Formula & Space group & System & Functional & Remark & Result \\
\hline
Si3Ge2Sn & P3m1 & +1% biaxial strain in the (0001) plane, other dimensions held & LDA & - & energy relative to the unstrained cell 2.637 meV/atom; mean in-plane stress, positive in tension 1.855 GPa \\
GaPSe₄ & I4̄, no. 82 & -3.6% biaxial strain in the (001) plane, other dimensions held & PET-OMat-S (machine-learned potential) & - & energy relative to the unstrained cell 7.096 meV/atom; mean in-plane stress, positive in tension -1.230 GPa \\
SrCu₂O₂ & I4₁/amd, no. 141 & +3% biaxial strain in the (001) plane & rigid-ion Morse (force field) & doubtful: it relaxed to a cell whose proportions differ from the given one's by over 8% & energy relative to the unstrained cell 6.476 meV/atom; mean in-plane stress, positive in tension 2.330 GPa \\
orthorhombic Ba₂LaCu₃O₇ & - & -0.8% biaxial strain in the (001) plane & GGA-PBEsol & - & energy relative to the unstrained cell 1.695 meV/atom; mean in-plane stress, positive in tension -2.261 GPa \\
GeSi₂O₆ & C222, no. 21 & +1.2% biaxial strain in the (001) plane & CHGNet 0.3.0 (machine-learned potential) & - & energy relative to the unstrained cell 1.312 meV/atom; mean in-plane stress, positive in tension 1.170 GPa \\
Sb2S3 & - & sheet, +1.6% uniaxial strain along a shortest lattice vector, other dimensions held & PBE+D4 & - & energy relative to the unstrained cell 1.698 meV/atom; uniaxial stress, positive in tension 1.275 N/m \\
ZrS₂ & - & two-dimensional crystal, +4% uniaxial strain along a shortest lattice vector, other dimensions held & GGA-PBE & - & energy relative to the unstrained cell 13.34 meV/atom; uniaxial stress, positive in tension 2.681 N/m \\
GeSi₃ & Cm, no. 8 & -2% biaxial strain in the (001) plane & GFN1-xTB (tight binding) & - & energy relative to the unstrained cell 10.06 meV/atom; mean in-plane stress, positive in tension -3.673 GPa \\
InCrO₃ & R3c, no. 161 & +2% biaxial strain in the (10-10) plane & MACE-MPA-0 (machine-learned potential) & - & energy relative to the unstrained cell 7.483 meV/atom; mean in-plane stress, positive in tension 5.131 GPa \\
LaYAl2O6 & R32 & -0.8% biaxial strain in the (0001) plane & GGA-PBE & - & energy relative to the unstrained cell 2.113 meV/atom; mean in-plane stress, positive in tension -3.641 GPa \\
AgCuBr₂ & R3m, no. 160 & +2.25% uniaxial strain along [0001] & PET-OMAD-S (machine-learned potential) & - & energy relative to the unstrained cell 1.544 meV/atom; uniaxial stress, positive in tension 0.913 GPa \\
Pb2NbTiO6 & P4/mmm & +3.6% biaxial strain in the (110) plane & GGA-PBEsol & - & energy relative to the unstrained cell 27.87 meV/atom; mean in-plane stress, positive in tension 9.708 GPa \\
cubic LaAlO₃ & Pm3̄m, no. 221 & +0.8% biaxial strain in the (001) plane & GGA-PBEsol & - & energy relative to the unstrained cell 1.518 meV/atom; mean in-plane stress, positive in tension 3.074 GPa \\
GaAlP₂ & Cm, no. 8 & +1% biaxial strain in the (010) plane & GFN1-xTB (tight binding) & - & energy relative to the unstrained cell 1.915 meV/atom; mean in-plane stress, positive in tension 1.389 GPa \\
Sc4AlN5 & C2/m & +1.5% biaxial strain in the (010) plane & GGA-PBE & - & energy relative to the unstrained cell 6.737 meV/atom; mean in-plane stress, positive in tension 6.610 GPa \\
Sn2PtS5Se & Cm & +2% biaxial strain in the (100) plane & SevenNet-0+D3(BJ) (machine-learned potential) & - & energy relative to the unstrained cell 3.500 meV/atom; mean in-plane stress, positive in tension 1.255 GPa \\
Ga4P2SbAs & Cm & -1.2% biaxial strain in the (001) plane & GFN1-xTB (tight binding) & - & energy relative to the unstrained cell 2.440 meV/atom; mean in-plane stress, positive in tension -1.357 GPa \\
HfS₂ & - & two-dimensional crystal, +3% uniaxial strain in its plane, at right angles to a shortest lattice vector, other dimensions held & MACE-MPA-0 (machine-learned potential) & - & energy relative to the unstrained cell 8.071 meV/atom; uniaxial stress, positive in tension 2.145 N/m \\
Hf₂PtNiGe₂ & P4̄m2, no. 115 & +2% biaxial strain in the (001) plane, other dimensions held & GGA-PBE & - & energy relative to the unstrained cell 13.58 meV/atom; mean in-plane stress, positive in tension 5.814 GPa \\
In₃Ga₂P₂As₃ & R3m, no. 160 & +1% biaxial strain in the (0001) plane & r²SCAN & - & energy relative to the unstrained cell 2.102 meV/atom; mean in-plane stress, positive in tension 1.332 GPa \\
Sn₂SeS₃ & - & two-dimensional crystal, +1.5% biaxial strain in its plane & PET-OMat-S (machine-learned potential) & - & energy relative to the unstrained cell 4.333 meV/atom; mean in-plane stress, positive in tension 1.113 N/m \\
GeSiO₄ & C2, no. 5 & +3% biaxial strain in the (010) plane & GGA-PBE & - & energy relative to the unstrained cell 7.746 meV/atom; mean in-plane stress, positive in tension 2.719 GPa \\
MoSiC2 & R3m & -1.2% biaxial strain in the (10-10) plane & PET-MAD-S 1.6 (machine-learned potential) & - & energy relative to the unstrained cell 5.064 meV/atom; mean in-plane stress, positive in tension -5.672 GPa \\
Sn₃PtS₈ & R3̄m, no. 166 & +0.8% biaxial strain in the (0001) plane & GGA-PBE & - & energy relative to the unstrained cell 0.627 meV/atom; mean in-plane stress, positive in tension 0.662 GPa \\
Sr₂AlNbO₆ & P4/mmm, no. 123 & -2% biaxial strain in the (100) plane & rSCAN & - & energy relative to the unstrained cell 12.88 meV/atom; mean in-plane stress, positive in tension -8.482 GPa \\
SrAuAs & P6₃/mmc, no. 194 & +1.5% biaxial strain in the (10-10) plane & vdW-DF-C09 & - & energy relative to the unstrained cell 3.762 meV/atom; mean in-plane stress, positive in tension 1.608 GPa \\
InGaN2 & Cm & -0.75% biaxial strain in the (010) plane & GFN1-xTB (tight binding) & - & energy relative to the unstrained cell 0.852 meV/atom; mean in-plane stress, positive in tension -1.222 GPa \\
O3-NaRhO₂ & R3̄m, no. 166 & +0.75% biaxial strain in the (0001) plane & GGA-PBEsol & - & energy relative to the unstrained cell 1.015 meV/atom; mean in-plane stress, positive in tension 2.288 GPa \\
WTiO₄ & Cmmm, no. 65 & +2% biaxial strain in the (010) plane & GGA-PBE & doubtful & energy relative to the unstrained cell 15.60 meV/atom \\
Ga₇P₄Sb₃ & Cm, no. 8 & -0.75% biaxial strain in the (001) plane & GGA-PBE & - & energy relative to the unstrained cell 1.134 meV/atom; mean in-plane stress, positive in tension -0.907 GPa \\
Li₂HgGeO₄ & C222₁, no. 20 & +3% uniaxial strain along [010] & SevenNet-0+D3(BJ) (machine-learned potential) & - & energy relative to the unstrained cell 2.813 meV/atom; uniaxial stress, positive in tension 2.410 GPa \\
orthorhombic LaTaO₄ & - & -2.4% biaxial strain in the (001) plane & GGA-PBE & - & energy relative to the unstrained cell 11.03 meV/atom; mean in-plane stress, positive in tension -4.917 GPa \\